Simulation summary

We ran r2SCAN+rVV10 on the reaction Ta-N + H2 → Ta-H + H-N of one molecule with one Ta-N bond in Ta<sub>3</sub>N<sub>5</sub> with an amorphous structure (reaction at one typical 2.01 Å bond, where the attacked Ta has 6 N ligands and the departing N binds 4 Ta at 87°, 94° and 152° to that bond) (remark: not checked against measurements; a learned potential made the glass; the search is unsure in glasses with a metal) and found that its initial-state energy (molecule next to the bond) referenced to the free gas and the bare glass is 0.31 eV.

We ran r2SCAN+rVV10 on the reaction Si-N + HBr → Si-Br + H-N of one molecule with one Si-N bond in Si<sub>40</sub>O<sub>40</sub>N<sub>18</sub>C<sub>10</sub>H<sub>14</sub> model of amorphous SiOCN with 11 at.% hydrogen (cleavage of one 1.69 Å bond selected for a low-lying TS, attacked Si coordinated to 2 O and 2 N, departing N to 1 H and 2 Si at 117° and 135° relative to the cleaved bond) (remark: not checked against measurements; the glass is a bond-switching model) and found that its initial-state energy (molecule next to the bond) referenced to the free gas and the bare glass is -0.47 eV.

When the reaction Si-H + HCl → Si-Cl + H2 of one molecule with one Si-H bond in silicon-rich hydrogenated amorphous silicon nitride (SiN:H) with 13% H (modelled as Si52N56H16) (at one 1.5 Å bond picked for a low transition state and for a low product, with the attacked Si bonded to 1 H, 2 N and 1 Si, and the leaving H to 1 Si) is calculated with rev-vdW-DF2 on r2SCAN+rVV10 geometries (remark: not checked against measurements; the glass is a bond-switching model), the initial-state energy (molecule next to the bond) referenced to the free gas and the bare glass is -0.34 eV.

When the reaction Sr-O + H2 → Sr-H + H-O of one molecule with one Sr-O bond in SrTiO<sub>3</sub> with an amorphous structure (at one typical 2.59 Å bond of the attacked SrO7 unit, leaving-group O attached to 1 Ti and 3 Sr, its other bonds at 89°, 97° and 110° to this one) is calculated with r2SCAN+rVV10 (remark: not checked against measurements; a learned potential made the glass; other bonds change too; the search is unsure in glasses with a metal), the initial-state energy (molecule next to the bond) referenced to the free gas and the bare glass is 0.48 eV.

When the reaction Si-N + HCl → Si-Cl + H-N of one molecule with one Si-N bond in Si<sub>2</sub>N<sub>2</sub>O with an amorphous structure (one typical site, r(Si–N) = 1.76 Å, CN of attacked Si = 1 O + 3 N, CN of leaving N = 3 Si, θ(Si–N–Si) = 134°, 139° from the reacting bond) is calculated with r2SCAN on r2SCAN+rVV10 geometries (remark: not checked against measurements; a learned potential made the glass), the initial-state energy (molecule next to the bond) referenced to the free gas and the bare glass is 2.68 eV.

When the reaction Si-O + H2 → Si-H + H-O of one molecule with one Si-O bond in SiO<sub>2</sub> (amorphous, densified) (a single 1.65 Å bond, picked for its low product energy, between the attacked Si (bound to 4 O) and the leaving O (bound to 2 Si, bond angle 124°)) is calculated with r2SCAN on r2SCAN+rVV10 geometries (remark: not checked against measurements; the glass is a bond-switching model), the initial-state energy (molecule next to the bond) referenced to the free gas and the bare glass is 0.30 eV.

We ran PBE0-D3(BJ) on r2SCAN+rVV10 geometries on the reaction Si-Si + NH3 → Si-NH2 + H-Si of one molecule with one Si-Si bond in non-crystalline SiOₓ of composition x = 1.75 (Si<sub>40</sub>O<sub>70</sub> cell) (scission of a representative 2.35 Å Si–Si bond, attacked end attached to 3 O and 1 Si, leaving end to 3 O and 1 Si at 102°, 103° and 132° relative to the scissile bond) (remark: not checked against measurements; the glass is a bond-switching model) and found that its initial-state energy (molecule next to the bond) referenced to the free gas and the bare glass is -0.54 eV.

We ran PBE0-D3(BJ) on r2SCAN+rVV10 geometries on the reaction Si-C + H2S → Si-SH + H-C of one molecule with one Si-C bond in non-crystalline SiC hydrogenated to 42 at.% H (cell formula Si<sub>40</sub>C<sub>44</sub>H<sub>60</sub>) (a single bond of length 1.9 Å selected for low TS energy, target Si bound to 4 C, departing C bound to 4 Si at 84°, 104° and 136° from the bond) (remark: not checked against measurements; the glass is a bond-switching model) and found that its initial-state energy (molecule next to the bond) referenced to the free gas and the bare glass is -0.16 eV.

When the reaction Si-O + CH3OH → Si-OCH3 + H-O of one molecule with one Si-O bond in low-k organosilicate glass (SiCOH) with a 1:3 CH3:Si ratio (Si<sub>30</sub>C<sub>10</sub>O<sub>55</sub>H<sub>30</sub> supercell) (local geometry of one site selected for a low transition state: Si–O 1.62 Å, Si–O–Si 122°, 4 O nearest neighbours at the attacked Si, 2 Si at the leaving O) is calculated with r2SCAN on r2SCAN+rVV10 geometries (remark: not checked against measurements; the glass is a bond-switching model), the initial-state energy (molecule next to the bond) referenced to the free gas and the bare glass is -0.33 eV.

When the reaction P-O + HBr → P-Br + H-O of one molecule with one P-O bond in BPSG with an atomic ratio B:P:Si = 3:2:14 (modeled as Si<sub>28</sub>B<sub>6</sub>P<sub>4</sub>O<sub>75</sub>) (reaction at P in 4-fold O coordination, cleaving a representative 1.58 Å bond to O that links 1 B and 1 P at an angle of 140°) is calculated with rev-vdW-DF2 on r2SCAN+rVV10 geometries (remark: not checked against measurements; the glass is a bond-switching model), the initial-state energy (molecule next to the bond) referenced to the free gas and the bare glass is -0.30 eV.

We ran r2SCAN on r2SCAN+rVV10 geometries on the reaction Al-O + H2 → Al-H + H-O of one molecule with one Al-O bond in LaAlO<sub>3</sub> with an amorphous structure (reaction at Al in 4-fold O coordination, cleaving a representative 1.78 Å bond to O that is linked to 2 Al and 1 La at 114° and 122° to the cleaved bond) (remark: not checked against measurements; a learned potential made the glass; the search is unsure in glasses with a metal) and found that its initial-state energy (molecule next to the bond) referenced to the free gas and the bare glass is 0.25 eV.

We ran rev-vdW-DF2 on r2SCAN+rVV10 geometries on the reaction C=C + HCl → C(Cl)-CH of one molecule with one C=C bond in a-C:H with 36 at.% H (modeled as C<sub>96</sub>H<sub>54</sub>) (for one 1.32 Å C=C bond taken as typical, the attacked C having 3 C neighbours and the other double-bonded C having 3 C neighbours at 116°, 126° to the bond axis) (remark: not checked against measurements; the glass is a bond-switching model) and found that its initial-state energy (molecule next to the bond) referenced to the free gas and the bare glass is -0.41 eV.